Simulation summary

At the r2SCAN+rVV10 level, a surface Ir atom (bonded to 9 Ir, and to Hf of the adsorbate; level with the adsorbate-free surface's top heavy atom; one of 2 alike) beside intact adsorbed Hf(NEtMe)4 on pristine iridium (111) substrate (coverage 0.63 per nm²) shows a shortest bond length Ir-Ir of 2.68 Å, a longest bond length Ir-Ir of 2.77 Å and a bond length Ir-Hf (to the adsorbate) of 2.92 Å.